Computed values

crystal, symmetry, method, result
ordered In0.5Al1.5O3, R-3, PBE, polycrystalline shear modulus in the Voigt-Reuss-Hill approximation 101.4 GPa; isotropic Young's modulus in the Voigt–Reuss–Hill (VRH) scheme 260.8 GPa; elastic constant C11 378.2 GPa; elastic constant C12 152.5 GPa; elastic constant C13 104.0 GPa
Al2BiP, R3m, PET-OMat-S (machine-learned potential), elastic constant C44 24.25 GPa